W in Im-3m was studied in rev-vdW-DF2, where its nearest-neighbor W-W distance equals 2.747 angstrom.